Calculated properties

Within HSE06 ΔSCF on r²SCAN geometries, N on C's site next to Sc on Si's site in 4H-SiC (P63mc) (4H polytype, charge 0, on the C site with 4 Si at 1.88 to 1.90 Å and the Si site with 4 C at 1.88 to 1.89 Å, atom: Sc with 3 C at 2.10 to 2.14 Å and 1 N at 2.11 Å, part of the defect) (remark: such values missed their lab check, which had only other elements) is found to have a Sc 2p core-level shift with respect to Sc_Si in the -1 charge state of 0.94 eV.